{"formula": "Ir3Si", "sg": "I4/mcm, no. 140", "case": "Rh-for-Ir substitution (13-fold site), 16.7% Rh substitution", "xc": "GGA-PBEsol", "density of electronic states g(E) within roughly 0.4 eV on either side of the Fermi level [states/eV per atom]": 0.645}
{"formula": "BaAuIn3", "sg": "I4mm, no. 107", "case": "neutral In vacancy (5-fold site), 25-atom supercell, elemental reference states", "xc": "PET-MAD-S 1.6 (machine-learned potential)", "defect formation enthalpy ΔHf [eV]": 1.3}
{"formula": "(001) Pd5Au2Zn2 surface", "sg": "C2/m, no. 12", "case": "11.3 Å thick layer", "xc": "PET-OMAD-S (machine-learned potential)", "surface energy [J/m2]": 1.5}
{"formula": "(100) La2Fe2O3S2 surface", "sg": "I4/mmm, no. 139", "case": "3.9 Å thick layer", "xc": "HSE", "net magnetic moment μ [μB/atom]": 0.9}
{"formula": "ordered Hf0.5Ti0.5TaO4", "sg": "Cm, no. 8", "case": "N-for-O substitution (site 4 of 8), 1-in-24 replacement", "xc": "GGA-PBEsol", "remark": "doubtful: the cell isn't fully relaxed", "density of electronic states g(E) within roughly 0.4 eV on either side of the Fermi level [states/eV per atom]": 0.240}
{"formula": "ordered Sn0.5Ge0.5S0.5Te0.5", "sg": "Pm, no. 6", "xc": "HSE", "computed band gap [eV]": 0.8}
{"formula": "Ag2CuAl2", "sg": "R3m", "case": "neutral Cu vacancy, 35-atom cell", "xc": "GGA-PBEsol", "density of electronic states g(E) within roughly 0.4 eV on either side of the Fermi level [states/eV per atom]": 0.310}
{"formula": "Y2Ir3GaSi4", "sg": "P-4m2", "case": "neutral Si vacancy (site 3 of 3), 30-atom cell", "xc": "HSE12s", "remark": "doubtful: the average over energy may be far from the value at the Fermi level itself, and can even change the other way", "density of electronic states g(E) within roughly 0.4 eV on either side of the Fermi level [states/eV per atom]": 0.406}
{"formula": "Sr3FeSn2O9", "sg": "P-3m1, no. 164", "xc": "LDA+U", "net magnetic moment μ [μB/atom]": 0.3}
{"formula": "PtTa2S6", "sg": "C2/m", "case": "sheet, 1 layer", "xc": "rev-vdW-DF2", "E_f [eV atom⁻¹]": -1.0}
{"formula": "SrPdAgGe2", "sg": "I-4m2, no. 119", "case": "Co-for-Pd substitution, 1-in-5 replacement", "xc": "PET-OMat-S (machine-learned potential)", "substitutional energy [eV]": 1.2}
{"formula": "NbPt6In", "sg": "P4/mmm, no. 123", "case": "Ti-for-Nb substitution, 1-in-4 replacement", "xc": "GAM", "density of electronic states g(E) within roughly 0.4 eV on either side of the Fermi level [states/eV per atom]": 0.404}
{"formula": "CrPt7", "sg": "Fm-3m", "xc": "HSE03", "density of electronic states g(E) within roughly 0.4 eV on either side of the Fermi level [states/eV per atom]": 1.009, "spin polarization around the Fermi energy [%]": 17.32, "max. atomic spin moment ms [Bohr magnetons]": 3.641}
{"formula": "Li2LaBiSe4", "sg": "P2/m, no. 10", "xc": "r²SCAN", "computed largest energy gap near the Fermi level [eV]": 1.690, "computed energy gap between occupied and unoccupied states [eV]": 1.690}
{"formula": "CsRbH2BrCl3", "sg": "C2", "xc": "HSE", "GH [GPa]": 4.42, "modulus of elasticity (Hill average) [GPa]": 11.61, "energy relative to the composition-weighted average of CsRbH2Cl4 and CsRbH2Br4 in their I422 forms [meV atom⁻¹]": -2.965, "Poisson's ratio νH in the Hill approximation": 0.313, "polycrystalline longitudinal sound velocity [km/s]": 2.435, "transverse acoustic velocity vT in polycrystalline form [km/s]": 1.270}
{"formula": "tetragonal LaVO4", "sg": "I41/amd", "case": "W substituting for V, 25% W", "xc": "r²SCAN", "unit cell dimension a [Å]": 7.484, "c lattice constant [Å]": 6.633, "doped-site bond distance d_avg, averaged over the 4 nearest neighbours [Å]": 1.789, "relative change in mean atomic volume [%]": 1.821}
{"formula": "(110) Nb5Ru3 surface", "sg": "P4/mmm, no. 123", "case": "9.0 Å thick layer", "xc": "r²SCAN+SOC", "density of electronic states g(E) within roughly 0.2 eV on either side of the Fermi level [states/eV per atom]": 0.872}
{"formula": "(100) Ag2In surface", "sg": "Pnma, no. 62", "case": "11.9 Å thick layer", "xc": "r²SCAN", "mean nearest-neighbour (NN) spacing [Å]": 2.873, "geometric slab thickness excluding atomic radii [Å]": 10.66, "minimum interatomic distance [Å]": 2.820}
{"formula": "ordered In0.75Ga0.25Se", "sg": "R3m, no. 160", "case": "Bi-for-Se substitution (site 3 of 4), 1-in-16 replacement", "xc": "SOGGA11", "computed largest energy gap near the Fermi level [eV]": 0.568, "computed energy gap between occupied and unoccupied states [eV]": 0.000}
{"formula": "Hf2MnIr", "sg": "P4/mmm, no. 123", "case": "Co-for-Ir substitution, 1-in-8 replacement", "xc": "r²SCAN", "density of electronic states g(E) within roughly 0.4 eV on either side of the Fermi level [states/eV per atom]": 0.387, "spin polarization around the Fermi energy [%]": 11.48, "total spin moment ms of the cell [Bohr magnetons]": 1.018, "max. atomic spin moment ms [Bohr magnetons]": 1.511}
{"formula": "Co23B6", "sg": "Fm-3m, no. 225", "case": "Si-for-Co substitution (next to 3 B), 1-in-23 replacement", "xc": "r²SCAN+rVV10", "remark": "doubtful: it includes the strain energy of another functional's geometry", "substitutional energy [eV]": 0.0}
{"formula": "La3Cu", "sg": "Pnma, no. 62", "case": "K-for-La substitution (15-fold site), 1-in-24 replacement", "xc": "HSE", "substitutional energy [eV]": 1.5}
{"formula": "(100) ordered In0.2Al0.8P surface", "sg": "I-4, no. 82", "case": "8.8 Å thick layer", "xc": "HSE", "computed band gap [eV]": 1.1}
{"formula": "Pd8Zn2Sb", "sg": "C2/m", "xc": "HSE", "computed band gap [eV]": 0.0}
{"formula": "ordered Hf0.75Zr0.25C", "sg": "P4/mmm, no. 123", "case": "Nb-for-Hf substitution (site 1 of 2), 1-in-12 replacement", "xc": "GGA-PBEsol", "density of electronic states g(E) within roughly 0.4 eV on either side of the Fermi level [states/eV per atom]": 0.160}
{"formula": "(110) Ti3MoRh2 surface", "sg": "P4/mmm, no. 123", "case": "6.6 Å thick layer", "xc": "HSE", "density of electronic states g(E) within roughly 0.2 eV on either side of the Fermi level [states/eV per atom]": 0.668}
{"formula": "Ca2LaNbO6", "sg": "Pc, no. 7", "case": "Se-for-O substitution (site 6 of 6), 1-in-24 replacement", "xc": "HSE", "unit cell dimension a [Å]": 5.687, "b-axis length [Å]": 6.011, "c lattice constant [Å]": 9.980, "mean nearest-neighbor distance dNN of the dopant site [Å]": 2.561, "relative change in mean atomic volume [%]": 3.627}
{"formula": "Cd2ZnS2Te", "sg": "P3m1, no. 156", "xc": "GGA-PBEsol", "bulk modulus B [GPa]": 54}
{"formula": "Al6C3N2", "sg": "R-3m, no. 166", "case": "Cr-for-Al substitution (next to 3 C), 1-in-18 replacement", "xc": "HSE", "remark": "doubtful: the moment doesn't fit the electron count, so bands are partly filled on this k-mesh", "computed largest energy gap near the Fermi level [eV]": 1.323, "computed energy gap between occupied and unoccupied states [eV]": 0.000, "total spin moment ms of the cell [Bohr magnetons]": 1.5, "max. atomic spin moment ms [Bohr magnetons]": 1.987}
{"formula": "(110) VMnFeGa surface", "sg": "F-43m, no. 216", "case": "4.0 Å thick layer", "xc": "r²SCAN", "remark": "doubtful", "net magnetic moment μ [μB/atom]": 0.8}
{"formula": "Sr6Te2SeI6", "sg": "C2/m", "xc": "PBEsol+D3(BJ)", "remark": "doubtful: it includes the strain energy of another functional's geometry", "energy relative to the composition-weighted average of Sr2TeI2 and Sr2SeI2 in their R-3m forms [meV atom⁻¹]": 4.810}
{"formula": "AgVF6", "sg": "C2/m", "case": "(100) surface, 7.8 Å film", "xc": "HSE", "conduction band minimum below the vacuum level [eV]": 6.4}